Calculated properties

Task: estimate the DFT-PBEsol result for Th2CeO6 (Immm) (-1.6% uniaxial strain along [001]).
Answer: energy relative to the unstrained structure 2.524 meV atom⁻¹ and uniaxial normal stress (compression negative) -3.629 GPa

Q: What does DFT-PBEsol give for rock salt NaF (+1.5% equibiaxial strain in (111), other strain components zero)?
A: The energy relative to the unstrained structure is 1.936 meV atom⁻¹ and the average in-plane stress (tensile positive) is 1.612 GPa.

Task: estimate the PET-OMat-S (machine-learned potential) result for Cr3P (I-42m) ((110)-plane biaxial strain: -2%).
Answer: energy relative to the unstrained structure 12.61 meV atom⁻¹ and average in-plane stress (tensile positive) -9.277 GPa

Task: estimate the DFT (r2SCAN) result for BiAlO3 (R3m) (+2.4% biaxial strain in the (0001) plane, other dimensions held).
Answer: energy relative to the unstrained structure 14.35 meV atom⁻¹ and average in-plane stress (tensile positive) 8.581 GPa